- AlIn3O4Cl4 (Fmm2, no. 42): LDA V/N 18 Å³/atom
- Pb5SnSe3Te3 (P3m1): revTPSS (remark: doubtful) hole effective mass (harmonic mean over directions) 0.115 m0
- BaMgIn3 (I-4m2, no. 119): M06-SX V/N 29 Å³/atom
- MgO (Fm-3m), +3% shear strain between [001] and [110]: PBEsol+D3(BJ) calculated smallest valence-to-conduction band gap at the same k-point 4.561 eV; vs measured: unstrained MgO (Fm-3m): band gap 7.8 eV (direct)
- Au2ZnGeTe4 (I-42m, no. 121): PBEsol bulk modulus B 54 GPa
- NiCu3 (Pmmm, no. 47): PET-OMat-S (machine-learned potential) ΔE_f 0.0 eV/atom
- CaScCu2Si2 (P-3m1, no. 164): HSE12 C33 91.11 GPa, C44 41.65 GPa, Poisson's ratio ν_H in the Hill approximation 0.235, isotropic aggregate V_P 5.953 km s⁻¹, polycrystalline transverse sound velocity 3.503 km s⁻¹, Debye temperature derived from elastic moduli 442.3 K
- Ba4Ge3O10 (I4/mmm, no. 139): PBEsol V/N 13 Å³/atom